DFT results

| Formula | System | Theory | Remark | ⁹¹Zr quadrupole coupling constant C<sub>Q</sub> [MHz] | Voronoi atomic spin population ρ [electrons] |
|---|---|---|---|---|---|
| m-ZrO<sub>2</sub> | Nb at the Zr position paired with Ga at the Zr position, charge +1, spin 1/2, about C1 symmetry, nucleus: Zr with 7 O at 2.04 to 2.27 Å, 2.27 Å from the atom with the most spin | PBEsol on HSE06 geometries | a lower, rearranged state exists | -31.5 | -0.012 |